formula  symmetry  case  method  remark  result
ordered Ba0.75Ca0.25S  Cmmm, orthorhombic  -  HSE06  -  enthalpy of formation -2.2 eV atom⁻¹
RbSc2Cl7  Cmmm, orthorhombic  -  HSE06  -  theoretical smallest direct gap 3.886 eV
Mn2FeRu  Pmm2, orthorhombic  at 4 GPa  HSE06  without LO-TO splitting  highest Γ-point phonon frequency 272 cm⁻¹
BaMgAl  I4/mmm, tetragonal  +2% uniaxial strain along [110], other dimensions held  PET-OMAD-S (machine-learned potential)  -  E_strained − E_unstrained 1.715 meV atom⁻¹; uniaxial stress (+ tensile, − compressive) 0.869 GPa
TaMoSi2C4  P3m1  at 4 GPa  PBEsol+SOC  -  electronic density of states near the Fermi level (within about 0.2 eV) 0.431 states/eV per atom
Ag2GeTe3  Imm2, orthorhombic  -  HSE06  -  electronic density of states near the Fermi level (within about 0.2 eV) 0.119 states/eV per atom
AcZn2VN4  I-42m, tetragonal  -  mBEEF  -  theoretical bandgap energy 1.5 eV
TiCu5Sb  P4/mmm, tetragonal  -  PET-OMat-S (machine-learned potential)  without LO-TO splitting  highest Γ-point phonon frequency 243 cm⁻¹
Lu2OSeF2  R-3m  -1% biaxial strain in the (11-20) plane  r2SCAN  -  unit cell dimension c 41.34 angstrom; mass per unit volume 9.170 g/cm³; mean nearest-neighbour distance 2.317 angstrom; shortest F–neighbor distance in the first coordination shell 2.207 angstrom; first-shell F bond distance (max.) 2.499 angstrom; ε⊥ (normal to the (11-20) plane) 0.837 %
Ga2BNP2  Cm, monoclinic  -  optPBE-vdW  -  enthalpy of formation -0.3 eV atom⁻¹
AlB2N3  P3m1, trigonal  +2% biaxial strain in the (11-20) plane, other dimensions held  r2SCAN  -  mean nearest-neighbour distance 1.612 angstrom; shortest B–neighbor distance in the first coordination shell 1.545 angstrom; first-shell B bond distance (max.) 1.729 angstrom
Ti2CuZn  I4/mmm  -  PBEsol  -  elastic stiffness constant C44 97.71 GPa; polarization-averaged intraband plasma energy 5.755 eV; intraband plasma energy for polarisation parallel to the basal plane 6.269 eV; intraband plasma energy for polarisation parallel to the c axis 4.558 eV; (ρλ)_avg over directions 6.289 10⁻¹⁶ Ω m²; (ρλ)_ab 5.183 10⁻¹⁶ Ω m²
Sr2Zn3Al5  P-4m2, tetragonal  -  GAM  -  V/N 20 Å^3/atom
Ba2HfSe4  I4/mmm, tetragonal  -  PET-OMAD-S+D3(BJ) (machine-learned potential)  -  V/N 29 Å^3/atom
Zr2Ta2CN  P2/m  -  r²SCAN+D3(BJ)  without LO-TO splitting  highest Γ-point phonon frequency 639 cm⁻¹
Sc3GeSe2  Immm, orthorhombic  +3% uniaxial strain along [100], other dimensions held  r2SCAN  -  theoretical bandgap energy 0.0 eV